Computed values

## Zn2Pt5Cu in I4/mmm, No. 139
PET-OMAD-S (machine-learned potential) results
elastic constant C44: 101.0 GPa
Poisson's ratio (Hill average): 0.363
longitudinal speed of sound in a polycrystal: 4.133 km/s
transverse speed of sound in a polycrystal: 1.916 km/s
elastic Debye temperature: 265.8 K

## ZnGaAlS2O2 in C2
HISS results
longitudinal speed of sound in a polycrystal: 5.881 km/s
transverse speed of sound in a polycrystal: 3.235 km/s
elastic Debye temperature: 423.0 K

## ZrTi3S8 in R-3m
OFR2 results
remark: doubtful: the gap is so narrow that the bands may be inverted
hole mass (harmonic mean over directions): 0.261 m_e

## BaCaMo2O8 in I-4, No. 82
WC results
shear modulus (Hill average): 27.99 GPa
Young's modulus (Hill average): 74.26 GPa
highest zone-centre vibration of the computed cell: 887.5 cm⁻¹
Poisson's ratio (Hill average): 0.327
longitudinal speed of sound in a polycrystal: 4.815 km/s
transverse speed of sound in a polycrystal: 2.443 km/s